DFT results

Compound; Symmetry; Theory; Result
Fr2NaCeBr6; Fm-3m; r2SCAN+U; "distance to the next valence band of its spin 1.44 eV; distance to the valence top of the other spin 1.45 eV"
ordered Hf0.5Ti1.5P; I4mm; r2SCAN meta-GGA; "shear modulus 90.2 GPa; Young's modulus 228 GPa; Poisson ratio 0.27; density 6.91 g/cm³; hydrostatic bulk modulus 162 GPa; universal anisotropy index 0.47"
RaPb5S6; C2/m; r2SCAN+rVV10; formation energy -0.93 eV/atom
Y6AuBi2; P-62m; r2SCAN+rVV10; net spin moment (with spin-orbit coupling) 5.11 μB per formula unit
ordered ScSb0.5P0.5; R-3m; r2SCAN meta-GGA; "interband ε2 (3 eV) 16; interband ε2 (5 eV) 7.8"
K2PbSc2O6; C2/m; r2SCAN meta-GGA; electron effective mass 0.85 m_e
Li4FeCr3O8; C2/m; r2SCAN+U shifted to the HSE06 gap; "onset of direct absorption at 1 per μm 3.51 eV; computed onset above band gap 0.01 eV; onset of direct absorption at 10 per μm 3.69 eV; direct absorption at 589 nm 0.00 per μm; efficiency of an ideal solar cell 0.5 μm thick by direct absorption 1.2 %"
Ce8Gd2O19; P-4m2; r2SCAN meta-GGA; "nearest neighbours (Gd–O) 2.18 Å; nearest neighbours (Ce–O) 2.28 Å"